DFT results

rev-vdW-DF2 gives CC(O)CHCO* on Ru(10-11) (remark: this method missed its lab check) a formation energy taking CH4(g), H2O(g) and H2(g) as reference states of 3.97 eV. r²SCAN+rVV10//rev-vdW-DF2 predicts that AlH(N(CH3)2)(ads) on Mo(110) (remark: the same calculation in rev-vdW-DF2 missed its lab check; a bond is so stretched that an adsorbate may be little more than its pieces) has a formation energy relative to Al(s), CH4(g), NH3(g) and H2(g) of -0.21 eV. RPBE predicts that a surface vacancy in fcc Rh(210) (bulk-truncated surface, enlarged supercell with 180 sites) (remark: not checked against measurements; this ideal face wouldn't be stable in equilibrium) has a bulk-referenced formation energy of -0.03 eV. HISS predicts that substitutional N at the O site in low-density amorphous InGaZnO4 (ρ = 5.24 g/cm³) (site-averaged, EF at the CBM, relative to ½N2 and ½O2) (remark: a learned potential made the glass; not checked against measurements, and a related check on crystals missed; a single hole may be bound too weakly) has an energy of formation for charge state 0 of 4.68 eV.